At the PBEsol at r2SCAN's lattice level, the F-O pair (F(i)–O(i)) in diamond cubic Si (defect charge -1, Cs point symmetry) shows a mean distance from O to 2 Si neighbours (for the defect's O, 64-site cell, one k-point) of 1.661 Å and a bond length F-Si (at the defect, 64-site cell, one k-point) of 1.875 Å.
At the scalar-relativistic ωB97M-V level, a pair of neutral Ca and Sc atoms in vacuum (ΔE = E_pair − ΣE_atom, lowest electronic state identified) (remark: not checked against measurements) shows an interaction energy (0.5 Å apart) of 896.8 eV, an interaction energy (0.6 Å apart) of 538.5 eV, an interaction energy (0.7 Å apart) of 329.3 eV, an interaction energy (0.8 Å apart) of 200.2 eV, an interaction energy (0.9 Å apart) of 127.1 eV and an interaction energy (1 Å apart) of 86.65 eV.
According to HSE06, a Ta atom occupying a Sb lattice site in rhombohedral Sb2Te3 (remark: an unsure finite-size correction; a less sure level; a charge may not be stable; this method missed its lab check on levels) has a zero phonon line (hole capture at charge +1) of 0.24 eV and a relaxation energy (hole capture at charge +1) of 0.09 eV.
According to ωB97M-V//r2SCAN+rVV10, the ligand transfer F* + Hhfac → hfac* + HF, which hands hfac to a top Al atom (originally bonded to 5 F) on amorphous AlF3 (1.39 nm² cell) (remark: not checked against measurements; one site of one small amorphous model; the product has a lower form) has a reaction energy (from the separated reactants to the separated products) of 0.28 eV and a desorption energy of the gaseous product of 0.45 eV.
According to r²SCAN, intermetallic Ir5Sn7 [I4mm, no. 107] (geometry optimized at the r²SCAN level) has a product ρλ of resistivity and mean free path (constant mean free path, along a) of 25.4 ×10⁻¹⁶ Ω m², a product ρλ of resistivity and mean free path (constant mean free path, along c) of 39.4 ×10⁻¹⁶ Ω m² and a product ρλ of resistivity and mean free path (constant mean free path, from the conductivity's mean over directions) of 28.8 ×10⁻¹⁶ Ω m².
According to transition-state theory on optB88-vdW//r2SCAN+rVV10, the reaction OH* + CF3COOH → O2CCF3* + H2O on a-HfO2 with a surface OH coverage of 6.7 per nm² (at a gas pressure of 10 Pa, in a 1.19 nm² simulation cell) (remark: r2SCAN+rVV10 missed its lab check on sticking probabilities; an upper limit; no saddle was found; one patch of a glass that a learned potential made; with estimated vibrations) has a log10 of the reaction probability per collision (250 °C) of 0.0.
At the B2GP-PLYP-D3(BJ)//ωB97X-D3(BJ) level, the gas-phase dissociative electron attachment e⁻ + MoCpCl(CO)2 → MoCpCl(CO)⁻ + CO (remark: not checked against measurements; a ground state's spin is unsure) shows a thermochemical threshold energy at 0 K of 0.05 eV.
At the r2SCAN with HSE06 band edges level, a Sb atom occupying a B lattice site in zinc-blende BAs (remark: an unsure finite-size correction) shows a zero phonon line (hole capture at charge +1) of 0.94 eV, a relaxation energy (hole capture at charge +1) of 0.09 eV, a mean phonon energy (hole capture at charge +1) of 45 meV, a lower bound on the Huang Rhys factor (hole capture at charge +1) of 2.1, a classical barrier to nonradiative capture (hole capture at charge +1) of 1.94 eV and an emission width at 300 K (hole capture at charge +1) of 0.18 eV.